Simulation summary

Compound  Space group  Method  Minimum optical phonon frequency ω_min at the Γ point (imaginary modes negative) [cm⁻¹]
Cs3Na3Sb2  P3m1  MACE-MPA-0 (machine-learned potential)  22.35